Simulation summary

Within ωB97M-V//ωB97X-D3(BJ), the protolytic elimination of HF from RhF6 + HCOOH to form Rh(HCOO)F5 in the gas phase (remark: this method missed its lab check on activation energies) is found to have a relative enthalpy of the transition state at 298 K, quartet path, step 3/3, versus separated reactants of -18.2 kJ mol⁻¹. the gas-phase reaction Hf(CH3)2Cp2 + HOSiH2OSiH2OH → Hf(OSiH2OSiH2OH)(CH3)2Cp + CpH (path: direct proton transfer from the second OH; second reactant: a molecular model of a pair of neighbouring silanols; surface modeled: silica) was studied in ωB97M-V//ωB97X-D3(BJ) (remark: not checked against measurements; part of the path wasn't followed, so the barrier may be higher), where its ΔH_TS (298 K, singlet, step 1 of 2, vs. separated reactants) equals 46.1 kJ mol⁻¹. In(CH3)3 + TiCl4 → In(CH3)2Cl + Ti(CH3)Cl3 (gas-phase ligand exchange) was studied in PW6B95-D3(BJ)//ωB97X-D3(BJ) (remark: not checked against measurements; part of the path wasn't followed, so the barrier may be higher), where its enthalpy barrier at 298 K for the singlet channel relative to the free reactants equals -4.0 kJ mol⁻¹. Within PW6B95-D3(BJ)//ωB97X-D3(BJ), the gas-phase ligand exchange MoO2I2 + Al(N(CH3)2)3 → MoO2(N(CH3)2)I + Al(N(CH3)2)2I (remark: not checked against measurements) is found to have a ΔH_TS (298 K, singlet, step 2 of 2, vs. separated reactants) of -110.0 kJ mol⁻¹. Within ωB97M-V//ωB97X-D3(BJ), RhCl3 + GeH4 → RhHCl2 + GeH3Cl (gas-phase ligand exchange) (remark: not checked against measurements; a ground state's spin is unsure; a lower saddle may exist) is found to have a ΔH_TS (298 K, singlet, step 1 of 2, vs. separated reactants) of -35.7 kJ mol⁻¹. RuCl4 + N2H4 → Ru(NH2)2Cl4 (gas phase, oxidative addition) was studied in CCSD(T)//ωB97X-D3(BJ) (remark: the same calculation in ωB97M-V missed its lab check on activation energies; a ground state's spin is unsure; spin-contaminated; its basis overbinds saddles with such heavy atoms, so the barrier is probably too low), where its relative enthalpy of the triplet transition state for step 2 of 2 at 298 K (separated reactants = 0) equals 14.2 kJ mol⁻¹. the gas-phase silylation Rh(hfac)(CO)2 + SiH2Cl2 → Rh(SiHCl2)(CO)2 + Hhfac (Hhfac: hexafluoroacetylacetone (enol), hfac: hexafluoroacetylacetonate) was studied in PW6B95-D3(BJ)//ωB97X-D3(BJ) (remark: not checked against measurements), where its ΔH_TS (298 K, singlet, step 1 of 2, vs. separated reactants) equals 51.2 kJ mol⁻¹. the gas-phase oxidative addition Pt(CH3)2(cod) + SiH2Cl2 → Pt(SiH2Cl)(CH3)2(cod)Cl (cod: 1,5-cyclooctadiene) was studied in r2SCAN-D4//ωB97X-D3(BJ) (remark: the same calculation in ωB97M-V missed its lab check on activation energies; part of the path wasn't followed, so the barrier may be higher), where its enthalpy barrier at 298 K for the singlet channel relative to the free reactants equals 91.3 kJ mol⁻¹. Pt(CH3)2 + SiHCl3 → PtH(SiCl3)(CH3)2 (gas phase, oxidative addition) was studied in PW6B95-D3(BJ)//ωB97X-D3(BJ) (remark: the same calculation in ωB97M-V missed its lab check on activation energies), where its ΔH_TS (298 K, singlet, step 2 of 2, vs. separated reactants) equals -96.4 kJ mol⁻¹. WOF4 + Al(C2H5)3 → WO(C2H5)F3 + Al(C2H5)2F (gas-phase ligand exchange) was studied in ωB97M-V//ωB97X-D3(BJ) (remark: not checked against measurements), where its ΔH_TS (298 K, singlet, step 2 of 2, vs. separated reactants) equals -59.8 kJ mol⁻¹.